Simulation summary

SiH(NMe2)3 adsorbed on Ge(100)-(2×1), with one OH and one H on each dimer, and every OH on the same side of the row, coverage 0.78 per nm², intact | r²SCAN+rVV10 (remark: at best metastable, as a reacted form is lower in r2SCAN+rVV10) | shortest O-H···N hydrogen bond length, from surface H to acceptor N: 1.74 Å | largest Si-N bond length change upon adsorption: 0.032 Å | largest C-N bond length change upon adsorption: 0.014 Å
SiH$_{3}$(NiPr$_{2}$) on hydroxylated β-phase Ga$_{2}$O$_{3}$(010), 5.8 terminal and 5.8 bridging OH per nm², non-dissociative adsorption, θ = 0.73 nm⁻² | r²SCAN+rVV10 | shortest O-H···N hydrogen bond length, from surface H to acceptor N: 2.00 Å | largest C-N bond length change upon adsorption: 0.019 Å | largest Si-H bond length change upon adsorption: -0.017 Å | largest Si-N bond length change upon adsorption: 0.016 Å
WCl$_{6}$ on Si(100)(2×1) with a single OH and a single H on each dimer, the OH groups aligned on one side of the row, non-dissociative adsorption, θ = 0.85 nm⁻² | r²SCAN+rVV10 (remark: the gap nearly closes, so it's sensitive to the cell and method; the surface is metastable, as it has a lower form; at best metastable, as a reacted form is lower in r2SCAN+rVV10) | shortest O-H···Cl hydrogen bond length, from surface H to acceptor Cl: 2.31 Å | largest W-Cl bond length change upon adsorption: 0.124 Å